Within DFT-HSE06, cubic Ir₂Al₂Ba₃O₁₂ (Pn-3m, #224) is found to have a computed Eg^dir of 1.24 eV.
Within r2SCAN+U, tetragonal CrO₅P (P4/n, #85) is found to have a volume of 11.5 Å³/atom.
Within r2SCAN+rVV10, tetragonal Bi₃Cu₃Ni₂ (P4/mmm, #123) is found to have an enthalpy of formation of 0.23 eV per atom.
TeS7 (P21) was studied in r2SCAN+rVV10, where its enthalpy of formation equals 0.03 eV per atom.
Within DFT-r2SCAN, the (10-14) facet of trigonal Al₂Cr₃Ti (P-3m1, #164) is found to have an electron work function of 4.17 eV.
monoclinic AlScNiS₄ (Cc, #9) was studied in r2SCAN+rVV10, where its maximum on-site magnetic moment equals 1.41 μB, its saturation magnetic polarisation Js equals 0.00 T and its FM stabilisation energy against the most favourable competing order equals -11 meV per magnetic atom.
monoclinic La₂Sr₃Sb₄ (Pc, #7) was studied in DFT-r2SCAN, where its volume equals 35.5 Å³/atom.
Within r2SCAN+rVV10, monoclinic TaSc₂MgS₆ (C2/m, #12) is found to have an enthalpy of formation of -1.76 eV per atom.
Within DFT-r2SCAN, rhombohedral Sr₇LaGe₂V₆O₂₄ (R-3m, #166) is found to have an enthalpy of formation of -2.93 eV per atom.
Within r2SCAN+rVV10, triclinic InRhSb₂ (P1, #1) is found to have an enthalpy of formation of -0.36 eV per atom.
trigonal MnLiTe₂ (P3m1, #156) was studied in DFT-r2SCAN (remark: the magnetic order is undecided), where its net spin moment equals 1.03 μB per atom.
LaSc2NbS6 (C2/m) was studied in r2SCAN+rVV10, where its volume equals 20.8 Å³/atom.